r2SCAN+U predicts that K2NiF4-type La2NiO4 has a relative change in cell parameter a (%) for a relative volume change of 1% of 0.36 and an axial strain ε_c (%) at a volume strain of 1% of 0.27. r2SCAN+rVV10 gives the barium gallium aluminum telluride BaGaAlTe4 (P4/nbm, No. 125) a relative change in cell parameter a (%) for a relative volume change of 1% of 0.40 and an axial strain ε_c (%) at a volume strain of 1% of 0.20. DFT-r2SCAN predicts that the molybdenum oxide MoO3 (Pna2_1, No. 33) has a relative change in cell parameter a (%) for a relative volume change of 1% of 0.35, a relative change in lattice constant b (%) for a volume expansion of 1% of 0.53 and an axial strain ε_c (%) at a volume strain of 1% of 0.12. DFT-r2SCAN predicts that Cr3B4 (Immm) has a relative change in cell parameter a (%) for a relative volume change of 1% of 0.23, a relative change in lattice constant b (%) for a volume expansion of 1% of 0.52 and an axial strain ε_c (%) at a volume strain of 1% of 0.25.